Computed values

With r²SCAN, we obtain for intermetallic Hf4Ru3Ir (space group I4/mmm, #139) a Hf 5d contribution to N(E_F) in states per eV per Hf atom of 0.31, a Ru 4d contribution to N(E_F) in states per eV per Ru atom of 0.44 and an Ir 5d contribution to N(E_F) in states per eV per Ir atom of 0.48.